InNi5 [P-62m] by PBEsol => E_form -0.02 eV/atom
CdTiN2 [P3m1] by r²SCAN+rVV10 => hole effective mass (harmonic mean over directions) 0.404 m_e